| Formula | Space group | Theory | Bulk modulus [GPa] | experimental value |
|---|---|---|---|---|
| cubic perovskite SrCrO3 | Pm-3m | DFT (r2SCAN) | 194 | bulk modulus 178 GPa (perovskite, 298 K, high-pressure x-ray diffraction) |